Computed values

formula & symmetry & functional & remark & result & lab value \\
\hline
tetragonal HoPO4 & I41/amd, no. 141 & revPBE+D3 & the highest polar mode's & zone-center transverse-optic mode frequency ωTO 1030 1/cm & - \\
Ca(OH)2 & P-3m1 & B3LYP & the highest polar mode's & zone-center transverse-optic mode frequency ωTO 3832 1/cm & - \\
TmPO4 & I41/amd & revPBE & the highest polar mode's & zone-center transverse-optic mode frequency ωTO 1003 1/cm & - \\
ceria (CeO2) & Fm-3m & B3LYP & - & zone-center transverse-optic mode frequency ωTO 254 1/cm & zone-centre TO phonon 274 cm⁻¹ (F1u mode) \\
orthorhombic PdSe2 & - & revPBE & it relaxed far from the starting structure; the highest polar mode's & zone-center transverse-optic mode frequency ωTO 240 1/cm & - \\
B1 PbSe & - & r²SCAN+rVV10 & from a repeat of the vibrations alone & zone-center transverse-optic mode frequency ωTO 45.5 1/cm & zone-centre TO phonon 5.4 meV (far-infrared reflection) \\
c-Si & - & vdW-DF3-opt2 & - & zone-center transverse-optic mode frequency ωTO 507 1/cm; wavenumber of the LO mode at the zone centre 507 1/cm & zone-centre TO phonon 517 cm⁻¹ (diamond, 300 K, TO and LO degenerate), zone-centre LO phonon 520 cm⁻¹ (Raman scattering) \\
xenotime ErPO4 & - & PBE+D3 & the highest polar mode's & zone-center transverse-optic mode frequency ωTO 1032 1/cm & - \\
rutile RuO2 & - & DFT-HSE06 & the highest polar mode's & zone-center transverse-optic mode frequency ωTO 640 1/cm & - \\
monoclinic Ba2CuTeO6 & C2/m, no. 12 & DFT-r2SCAN & the highest polar mode's & zone-center transverse-optic mode frequency ωTO 696 1/cm & - \\
3C-SiC & - & r²SCAN+D4 & - & zone-center transverse-optic mode frequency ωTO 805 1/cm & zone-centre TO phonon 796.2 cm⁻¹ (3C, single crystal, 298 K, zero-pressure value of fit to pressure-dependent data, Raman scattering) \\
cubic CdF2 & - & vdW-DF-cx & - & zone-center transverse-optic mode frequency ωTO 217 1/cm & zone-centre TO phonon 202 cm⁻¹ (fluorite, infrared-active F1u mode) \\
monoclinic KLuW2O8 & C2/c, no. 15 & DFT-PBEsol & the highest polar mode's & zone-center transverse-optic mode frequency ωTO 908 1/cm & - \\
rocksalt KI & - & PBE0 & - & zone-center transverse-optic mode frequency ωTO 91.0 1/cm & zone-centre TO phonon 101 cm⁻¹ (cubic) \\
diamond-cubic Ge & Fd-3m, no. 227 & HSEsol & - & zone-center transverse-optic mode frequency ωTO 307 1/cm; wavenumber of the LO mode at the zone centre 307 1/cm & zone-centre TO phonon 300 cm⁻¹ (diamond, k = 0), zone-centre LO phonon 298 cm⁻¹ (diamond, 290 K) \\
rock-salt RbCl & Fm-3m & PET-OMat, harmonic, on a structure that the potential relaxed and DFT didn't & - & zone-center transverse-optic mode frequency ωTO 101 1/cm & zone-centre TO phonon 119 cm⁻¹ (far-infrared spectroscopy) \\
Aurivillius-phase SrBi2Nb2O9 & Cmc21, no. 36 & B3LYP & the highest polar mode's & zone-center transverse-optic mode frequency ωTO 874 1/cm & - \\
cubic PbF2 & Fm-3m, no. 225 & DFT-PBEsol & - & zone-center transverse-optic mode frequency ωTO 109 1/cm & zone-centre TO phonon 106 cm⁻¹ (fluorite, 298 K) \\
chalcostibite CuSbS2 & Pnma & r²SCAN+rVV10 & the highest polar mode's & zone-center transverse-optic mode frequency ωTO 347 1/cm & - \\
rock-salt BaO & Fm-3m & LAK & - & zone-center transverse-optic mode frequency ωTO 107 1/cm & zone-centre TO phonon 146 cm⁻¹ \\
cubic TlI & - & BEEF-vdW & too near zero to be told from an imaginary frequency & zone-center transverse-optic mode frequency ωTO 19.8 1/cm & zone-centre TO phonon 53 cm⁻¹ (CsCl type, infrared absorption) \\
rock-salt CoO & Fm-3m & AM05 & the mean of the levels into which its lower symmetry splits it & zone-center transverse-optic mode frequency ωTO 355 1/cm & zone-centre TO phonon 347 cm⁻¹ (rock-salt, neutron scattering) \\
orthorhombic Li2GeO3 & Cmc21, no. 36 & r²SCAN+D3 & the highest polar mode's & zone-center transverse-optic mode frequency ωTO 817 1/cm & - \\
rocksalt CaO & - & LAK & - & zone-center transverse-optic mode frequency ωTO 284 1/cm & zone-centre TO phonon 300 cm⁻¹ (infrared) \\